Calculated properties

## InAl4N2As3 in I-4m2
DFT (LDA) results
softest optical mode frequency at q = 0 (negative if unstable): 42.57 1/cm

## CsAlTe2 in Ama2
PET-OMAD-S (machine-learned potential) results
softest optical mode frequency at q = 0 (negative if unstable): 17.91 1/cm

## xenon tetrafluoride (XeF4) in I4/m, at 4 GPa
HSE06+D3 results
softest optical mode frequency at q = 0 (negative if unstable): 174.5 1/cm

## ZrTiTa2Hf4Ge4 in Pmm2
MACE-MPA-0 (machine-learned potential) results
softest optical mode frequency at q = 0 (negative if unstable): 69.62 1/cm

## MnCo4Al2Ga in Pmmm
DFT-PBEsol results
softest optical mode frequency at q = 0 (negative if unstable): 104.5 1/cm

## 2H-copper gallium oxide
DFT-PBEsol results
softest optical mode frequency at q = 0 (negative if unstable): 54.28 1/cm
mean electronic dielectric constant ε_∞: 5.932
direction-averaged n(0): 2.436

## Pd2SbTe3 in P-3m1
PET-OMat-S (machine-learned potential) results
softest optical mode frequency at q = 0 (negative if unstable): 59.37 1/cm

## GaIn3P2Sb2 in Amm2
DFT-PBEsol results
softest optical mode frequency at q = 0 (negative if unstable): 33.97 1/cm

## CoPd2Pt4 in R3m
EAM (force field) results
softest optical mode frequency at q = 0 (negative if unstable): 35.21 1/cm

## Cu2BiInSe4 in I-42m
MACE-MPA-0 (machine-learned potential) results
softest optical mode frequency at q = 0 (negative if unstable): 26.11 1/cm

## Ag2PdO2 in Immm, +2% biaxial strain in the (010) plane
PET-MAD-S 1.6 (machine-learned potential) results
softest optical mode frequency at q = 0 (negative if unstable): 41.97 1/cm

## NpPt in Cmcm, +1% biaxial strain in the (001) plane
PET-OMat-S (machine-learned potential) results
softest optical mode frequency at q = 0 (negative if unstable): 50.49 1/cm

## Al4PAs3 in Amm2
DFT-PBEsol results
softest optical mode frequency at q = 0 (negative if unstable): 70.71 1/cm

## LaCo4Si in Cmmm
MACE-MPA-0 (machine-learned potential) results
softest optical mode frequency at q = 0 (negative if unstable): 76.22 1/cm

## YAgCd in C2/m
DFT-r2SCAN results
remark: doubtful: it relaxed to a cell whose proportions differ from the given one's by over 8%
softest optical mode frequency at q = 0 (negative if unstable): 57.11 1/cm

## Ga5BP4Sb2 in P3m1
PET-OMAD-S (machine-learned potential) results
softest optical mode frequency at q = 0 (negative if unstable): 35.63 1/cm